At the r2SCAN level, titanium replacing yttrium in bixbyite yttria (charge +1, on the Y site with 6 O at 2.28 Å, atom: Y with 6 O at 2.24 to 2.37 Å, 3.5 Å from the defect) shows a ground-state q<sub>Bader</sub>(Y) of 2.20 e and a shift in the QTAIM atomic charge of Y from its value in the defect-free crystal of 0.00 e.